[GGA-PBEsol] IrPTe (001) (P2_13), film thickness 6.0 Å: theoretical bandgap = 0.38 eV
[LDA] Sc4Ga5Al (P4/m), Al_Ga⁰ (9-fold site), supercell size: 30 atoms, reference: pure elements (remark: doubtful: it includes the strain energy of another functional's geometry): formation enthalpy = 0.48 eV
[HSE06] BaAg2GaSn (P4/nmm): DOS near E_F (about ±0.4 eV) = 0.376 states/eV per atom
[PET-OMat-S (machine-learned potential)] Co4Pt3 (001) (I4/mmm), film thickness 12.5 Å: surface energy per unit area = 1.83 J m-2
[HSE06] Ca3Zn (Cmcm), Zr_Ca (6-fold site), 1 of 18 replaced: DOS near E_F (about ±0.4 eV) = 0.810 states/eV per atom
[HSE06+D3] BiSb2GaTe6 (Cm), two-dimensional crystal, number of layers: 3: ⟨d_NN⟩ = 2.820 Å, geometric thickness (center to center of the outermost atoms) = 29.05 Å, mean layer spacing = 10.61 Å
[r²SCAN] isokite (CaMgPO4F), V_Mg⁰, supercell of 48 atoms: average nearest-neighbor outward relaxation at the defect site = 0.122 Å, maximum host-atom displacement = 0.384 Å
[GGA-PBEsol] Mo5RuPtAl (Pmm2), Ni_Pt, 1 of 4 replaced: ΔE_sub = 0.61 eV